With LDA, we obtain for Ba1 Ge1 Mn1(100) (No. 129) (film thickness 5.9 Å) (remark: doubtful: this method may have relaxed the cell to another structure than the given one) a specific surface energy of 0.84 J/m2.
With rigid-ion Morse (force field), we obtain for the (101) surface of NiO (P42/mmc) (9.7 Å film) a specific surface energy of 0.91 J/m2.
Calculations on Pt1 Ru1(11-20) (No. 187) (film thickness 5.5 Å) with PBEsol yield a specific surface energy of 2.79 J/m2.
With PBE, we obtain for the (001) surface of Ir2Pd3 (Immm) (20.3 Å film) (remark: doubtful: it includes the strain energy of another functional's geometry) a specific surface energy of 1.74 J/m2.
With RPBE, we obtain for the (100) surface of Al5PAs4 (Imm2) (6.0 Å film) (remark: doubtful: it includes the strain energy of another functional's geometry) a specific surface energy of 0.74 J/m2.
Calculations on Nb3 O8 Ti1(010) (No. 65) (film thickness 6.9 Å) with PBE yield a specific surface energy of 0.62 J/m2.
With PBE, we obtain for Cu1 Na1 O2(100) (No. 12) (film thickness 8.6 Å) a specific surface energy of 0.23 J/m2.
Calculations on the (010) surface of TiWAl4 (Amm2) (9.6 Å film) with PET-OMat-S (machine-learned potential) yield a specific surface energy of 1.65 J/m2.
With r2SCAN+SOC, we obtain for the (100) surface of VWN2 (Imm2) (7.0 Å film) (remark: doubtful: it includes the strain energy of another functional's geometry) a specific surface energy of 2.83 J/m2.
With r2SCAN+D3(BJ), we obtain for the (11-20) surface of wurtzite InN (P63mc) (9.0 Å film) (remark: doubtful: it includes the strain energy of another functional's geometry) a specific surface energy of 1.66 J/m2.
With PBE, we obtain for β-tin-type InSb(100) (No. 119) (film thickness 14.9 Å) a specific surface energy of 0.34 J/m2.
Calculations on Cd1 Pb2 S2 Se1(10-10) (No. 164) (film thickness 3.6 Å) with PW91 (remark: doubtful: it includes the strain energy of another functional's geometry) yield a specific surface energy of 0.38 J/m2.
Calculations on B31 MnP(001) (film thickness 8.8 Å) with CHGNet 0.3.0 (machine-learned potential) yield a specific surface energy of 0.92 J/m2.
Calculations on Al2 As1 P1(11-20) (No. 160) (film thickness 7.9 Å) with r2SCAN (remark: doubtful: it includes the strain energy of another functional's geometry) yield a specific surface energy of 0.92 J/m2.
Calculations on Hf1 N3 Zr2(10-10) (No. 164) (film thickness 11.1 Å) with PBEsol yield a specific surface energy of 2.79 J/m2.
Calculations on F4 K2 Mn1(001) (No. 139) (film thickness 6.6 Å) with LDA (remark: doubtful: it includes the strain energy of another functional's geometry) yield a specific surface energy of 0.33 J/m2.
With PBE, we obtain for the (010) surface of CoNiGe2 (Pmn21) (10.7 Å film) a specific surface energy of 2.08 J/m2.
Calculations on the (11-20) surface of CrMo3C2N2 (P-3m1) (4.2 Å film) with LDA (remark: doubtful: it includes the strain energy of another functional's geometry) yield a specific surface energy of 3.57 J/m2.
With r2SCAN, we obtain for N5 Sc4 Y1(100) (No. 12) (film thickness 18.8 Å) a specific surface energy of 3.12 J/m2.
Calculations on As4 Ga5 P1(11-20) (No. 160) (film thickness 6.0 Å) with WC (remark: doubtful: it includes the strain energy of another functional's geometry) yield a specific surface energy of 0.76 J/m2.
Calculations on As2 Ga1 In1(11-20) (No. 156) (film thickness 4.2 Å) with MACE-MPA-0 (machine-learned potential) yield a specific surface energy of 0.40 J/m2.
Calculations on Ge2 Ni1 Ru1(010) (No. 31) (film thickness 5.6 Å) with r2SCAN yield a specific surface energy of 2.44 J/m2.
Calculations on Al2 P1 Sb1(11-20) (No. 160) (film thickness 10.3 Å) with PET-MAD-S 1.6+D3(BJ) (machine-learned potential) yield a specific surface energy of 0.77 J/m2.
Calculations on Ge1 N4 Si2(010) (No. 11) (film thickness 4.4 Å) with PBEsol yield a specific surface energy of 2.74 J/m2.